gas-phase reaction Li(OH) → Li + OH / a collision-limit estimate on PBE0-D3(BJ) (remark: not checked against measurements) / log10 of an upper bound on the high-pressure rate constant in s⁻¹ (200 °C) -28.5 / log10 of an upper bound on the high-pressure rate constant in s⁻¹ (300 °C) -20.7 / log10 of an upper bound on the high-pressure rate constant in s⁻¹ (400 °C) -15.3
individual nickel atom on otherwise adsorbate-free W2N(001) with a tetragonal β-Mo2N-type lattice / transition-state theory on rev-vdW-DF2 (remark: the same calculation in r2SCAN+rVV10 missed its lab check on barriers; the adatom is metastable, as it's lower once it enters or rearranges the surface; the surface is metastable, as it has a lower form) / rate per path of hopping in the easiest direction (25 °C) 1.8e-06 s⁻¹ / rate per path of hopping in the easiest direction (100 °C) 0.0074 s⁻¹ / rate per path of hopping in the easiest direction (250 °C) 98 s⁻¹ / rate per path of hopping in the easiest direction (400 °C) 19000 s⁻¹